Computed values

| Formula | Space group | System | Method | Remark | Surface formation energy [J m⁻²] | lab value |
|---|---|---|---|---|---|---|
| InAlPAs | P3m1, No. 156 | (11-20) surface plane, film 8.2 angstroms in thickness | r2SCAN+D3(BJ) | doubtful: it includes the strain energy of another functional's geometry | 0.82 | - |
| HgZnTe2 | P3m1 | (11-20) surface, 8.9 Å film | RPBE+D3(BJ) | doubtful: it includes the strain energy of another functional's geometry | 0.47 | - |
| W3Mo4 | C2/m, No. 12 | (110) surface plane, film 4.3 angstroms in thickness | DFT (r2SCAN) | doubtful: it includes the strain energy of another functional's geometry | 3.25 | - |
| CoGe2 | P-3m1 | (10-10) surface, 5.3 Å film | DFT-PBE | - | 0.37 | - |
| Ag3Pt | Pm-3m, No. 221 | (111) surface plane, film 9.3 angstroms in thickness | DFT (LDA) | - | 1.51 | - |
| CdI2-type RhTe2 | - | (10-10) surface plane, film 10.2 angstroms in thickness | PET-OMat-S (machine-learned potential) | - | 0.59 | - |
| WMoSi4 | C2/m, No. 12 | (100) surface plane, film 4.1 angstroms in thickness | DFT-PBEsol | doubtful: it includes the strain energy of another functional's geometry | 2.60 | - |
| LiAg2Cd | Fm-3m, No. 225 | (110) surface plane, film 9.1 angstroms in thickness | DFT (r2SCAN) | doubtful: it includes the strain energy of another functional's geometry | 0.80 | - |
| NiAs-type VP | - | (10-10) surface plane, film 8.0 angstroms in thickness | WC | doubtful: it includes the strain energy of another functional's geometry | 1.85 | - |
| PdBiSb | P-1, No. 2 | (001) surface plane, film 6.3 angstroms in thickness | AM05 | - | 0.41 | - |
| Ag2HgSiTe4 | I-42m, No. 121 | (100) surface plane, film 6.2 angstroms in thickness | DFT (LDA) | - | 0.48 | - |
| PdNi3GeSi | P21/m, No. 11 | (010) surface plane, film 3.8 angstroms in thickness | DFT-PBE | - | 1.60 | - |
| Zr3Ga2 | P4/mbm, No. 127 | (100) surface plane, film 3.6 angstroms in thickness | PET-OMAD-S (machine-learned potential) | - | 2.13 | - |
| LiInSe2 | Pna21, No. 33 | (010) surface plane, film 4.2 angstroms in thickness | rev-vdW-DF2 | doubtful: it includes the strain energy of another functional's geometry | 0.45 | - |
| Nb2Mo3 | C2/m, No. 12 | (100) surface plane, film 13.0 angstroms in thickness | PET-OMat-S (machine-learned potential) | - | 2.79 | - |
| Nb2RhGa | Pmmm, No. 47 | (110) surface plane, film 9.3 angstroms in thickness | PW91 | doubtful: it includes the strain energy of another functional's geometry | 1.62 | - |
| CsCl-type CsBr | Pm-3m | (110) surface, 12.0 Å film | SevenNet-0 (machine-learned potential) | - | 0.09 | - |
| TiMoSi2 | Pmn21 | (100) surface, 4.0 Å film | PET-MAD-S 1.6 (machine-learned potential) | - | 1.98 | - |
| TaNbN2 | Pmc21, No. 26 | (010) surface plane, film 5.7 angstroms in thickness | PET-OMAD-S (machine-learned potential) | - | 1.52 | - |
| Pt2Bi3Sb | R-3 | (0001) surface, 11.9 Å film | PET-OMat-S (machine-learned potential) | - | 0.70 | - |
| SbVTe4 | Pmn21, No. 31 | (100) surface plane, film 7.2 angstroms in thickness | PET-OMAD-S (machine-learned potential) | - | 0.28 | - |
| YAuGe | P63mc, No. 186 | (11-20) surface plane, film 9.0 angstroms in thickness | DFT-PBE | - | 1.23 | - |
| B1 CsI | - | (001) surface plane, film 3.8 angstroms in thickness | DFT-PBE | - | 0.08 | - |
| TiW | Cmmm, No. 65 | (100) surface plane, film 4.7 angstroms in thickness | r2SCAN+SOC | doubtful: it includes the strain energy of another functional's geometry | 2.82 | - |
| LuAl3 | P63/mmc, No. 194 | (0001) surface plane, film 9.2 angstroms in thickness | PET-OMat-S (machine-learned potential) | - | 1.01 | - |
| rock-salt PbS | - | (001) surface plane, film 12.0 angstroms in thickness | DFT-PBEsol | - | 0.26 | - |
| MnRuP2 | Pmn21 | (100) surface, 7.4 Å film | DFT-PBEsol | doubtful | 2.09 | - |
| Be2Mn | P63/mmc | (10-10) surface, 10.7 Å film | DFT-PBEsol | doubtful | 3.63 | - |
| Al2NP | R3m, No. 160 | (11-20) surface plane, film 8.6 angstroms in thickness | DFT-PBEsol | - | 0.53 | - |
| Ga3AsSb2 | Imm2, No. 44 | (010) surface plane, film 19.0 angstroms in thickness | DFT-PBEsol | - | 0.57 | - |
| rock-salt SrTe | - | (001) surface plane, film 13.4 angstroms in thickness | WC | doubtful: it includes the strain energy of another functional's geometry | 0.33 | - |
| Ni | Fm-3m, No. 225 | (111) surface plane, film 4.0 angstroms in thickness | DFT-PBEsol | - | 2.27 | Ni (Fm-3m): mean surface energy = 1.82 J/m² |